Computed values

At the rev-vdW-DF2 level, HCl adsorbed on bare θ-TaN(0001), ending in Ta (coverage 1.12 per nm², intact) (remark: the surface is metastable, as it has a lower form; at best metastable, as a reacted form is lower in r2SCAN+rVV10) shows a shortest interfacial Cl-Ta bond, adsorbate Cl to substrate Ta of 2.65 Å.